DFT results

Crystal & Space group & Case & measured & Functional & Remark & Result \\
\hline
BiSbSeTe₂ & - & sheet & - & HSE06 & doubtful & electron affinity 4.26 eV \\
ordered ScTa₀.₅Nb₀.₅O₄ (0 0 1) & Immm, orthorhombic & 10.3 Å thick layer & - & PBE & doubtful: it includes the strain energy of another functional's geometry & surface energy 0.46 J/m² \\
zinc-blende ZnO (1 1 0) & - & 9.7 Å thick layer & bulk ZnO (zinc blende, F-43m): band gap = 3.27 eV & LDA & - & calculated smallest direct gap 1.160 eV \\
ordered Al₀.₅Ga₀.₅P₀.₇₅As₀.₂₅ & Amm2, orthorhombic & - & - & MS2 & - & formation energy -0.56 eV per atom \\